First-principles data

With DFT (r2SCAN), we obtain for AgInSe₂ [P4₂/m] a single-crystal elastic constant C13 of 3.39 GPa, a single-crystal elastic constant C33 of 41.10 GPa, a single-crystal elastic constant C44 of 0.84 GPa and a Poisson's ratio from the Hill-averaged bulk and shear moduli of 0.330.